Computed values

Formula & Space group & Functional & Result \\
\hline
monoclinic C5H4Br2S4 & P21/c & r2SCAN+rVV10 & electrons per atom (filled shells, C 2p) 3.2; electrons per atom (filled shells, H 1s) 0.7; band centre from the valence band top (filled shells, H 1s) -5.90 eV; electrons per atom (filled shells, S 3p) 4.0; band centre from the valence band top (filled shells, S 3p) -3.34 eV; electrons per atom (filled shells, Br 4p) 5.1 \\
monoclinic C7H4AgNO2S2 & P21/c & r2SCAN+rVV10 & mean electron mass 2.30 electron masses \\